- InAl3N3P (space group Amm2), on the lattice of GaAl3N3P: PET-OMat-S (machine-learned potential) minimum optical phonon frequency ω_min at the Γ point (imaginary modes negative) 64.61 cm^-1
- BeMgGe₂As₄ (space group I4̄): SevenNet-l3i5 (machine-learned potential) minimum optical phonon frequency ω_min at the Γ point (imaginary modes negative) 57.80 cm^-1
- Ta2ZnAl (space group Amm2), +2% biaxial strain in the (001) plane: PBEsol minimum optical phonon frequency ω_min at the Γ point (imaginary modes negative) 70.47 cm^-1
- BiLa₂O₂ (space group I4/mmm), ε_biax = -1.6% in the (001) plane: PBEsol minimum optical phonon frequency ω_min at the Γ point (imaginary modes negative) 64.40 cm^-1
- monoclinic NbAlO₄, ε_biax = +1% in the (001) plane: r2SCAN minimum optical phonon frequency ω_min at the Γ point (imaginary modes negative) 118.4 cm^-1, average high-frequency dielectric constant 3.909, zero-frequency electronic refractive index (directional average) 1.977
- SnMo₃S₇Te (space group P3m1): r²SCAN+D3(BJ) minimum optical phonon frequency ω_min at the Γ point (imaginary modes negative) 16.12 cm^-1
- MoWV₂ (space group Fm3̄m), at p = 1.5 GPa: HSEsol minimum optical phonon frequency ω_min at the Γ point (imaginary modes negative) 193.0 cm^-1
- Ti₂MgO₄ spinel (space group Fd3̄m), ε_[001] = -1%, uniaxial: r2SCAN minimum optical phonon frequency ω_min at the Γ point (imaginary modes negative) 181.0 cm^-1
- ZrTiO4 (space group Pc), on the lattice of HfZrO4: PBEsol minimum optical phonon frequency ω_min at the Γ point (imaginary modes negative) 92.01 cm^-1
- L12 Co₃Ta, (111) biaxial strain, ε∥ = +2.4%, ε⊥ = 0: r2SCAN minimum optical phonon frequency ω_min at the Γ point (imaginary modes negative) 158.7 cm^-1
- Ni₃W (space group I4/mmm): GAM minimum optical phonon frequency ω_min at the Γ point (imaginary modes negative) 193.1 cm^-1
- C6N4 (space group P21/c), at 2 GPa: r²SCAN+D3(BJ) minimum optical phonon frequency ω_min at the Γ point (imaginary modes negative) 57.07 cm^-1
- GaRh₂Ti (space group I4/mmm): HSE06 minimum optical phonon frequency ω_min at the Γ point (imaginary modes negative) 145.2 cm^-1
- SnZn₂GeAs₄ (space group I4̄): PBEsol minimum optical phonon frequency ω_min at the Γ point (imaginary modes negative) 62.28 cm^-1, isotropic average of the lattice thermal conductivity tensor at 300 K 14.27 W/(m·K), lattice thermal conductivity perpendicular to the c axis at 300 K 14.13 W/(m·K), κL,c(300 K) 14.53 W/(m·K), directionally averaged lattice thermal conductivity at 300 K without isotope scattering 14.60 W/(m·K)
- Sc3CoPt2 (space group P4/mmm): SevenNet-0 (machine-learned potential) minimum optical phonon frequency ω_min at the Γ point (imaginary modes negative) 50.81 cm^-1
- SnIn₂S (space group I4̄2d), +2.25% strain along the [110] axis, no transverse cell relaxation: r2SCAN minimum optical phonon frequency ω_min at the Γ point (imaginary modes negative) 43.93 cm^-1
- RuRh3 (space group Pmmm): BEEF-vdW minimum optical phonon frequency ω_min at the Γ point (imaginary modes negative) 140.8 cm^-1
- Li₂O (space group P3̄m1): rev-vdW-DF2 minimum optical phonon frequency ω_min at the Γ point (imaginary modes negative) 387.5 cm^-1
- Pt₆YB₂ (space group P6/mmm): SevenNet-0 (machine-learned potential) minimum optical phonon frequency ω_min at the Γ point (imaginary modes negative) 52.57 cm^-1
- LaSr₂NaSe₄ (space group P2/m), ε_biax = -0.5% in the (001) plane: r2SCAN minimum optical phonon frequency ω_min at the Γ point (imaginary modes negative) 64.54 cm^-1, average high-frequency dielectric constant 5.119, zero-frequency electronic refractive index (directional average) 2.262
- AlSb (space group P63/mmc), +2% biaxial strain in the (0001) plane: HSE06 minimum optical phonon frequency ω_min at the Γ point (imaginary modes negative) 110.3 cm^-1
- MoNb₃S₈ (space group R3m): GFN1-xTB (tight binding) (remark: doubtful: it relaxed to a cell whose proportions differ from the given one's by over 8%) minimum optical phonon frequency ω_min at the Γ point (imaginary modes negative) 103.8 cm^-1
- Pt₃ScLu₂Li₃Si₃ (space group Imm2): PET-OMAD-S (machine-learned potential) minimum optical phonon frequency ω_min at the Γ point (imaginary modes negative) 45.69 cm^-1
- Ca2ZnNSb (space group P4/mmm): HSE12 minimum optical phonon frequency ω_min at the Γ point (imaginary modes negative) 40.26 cm^-1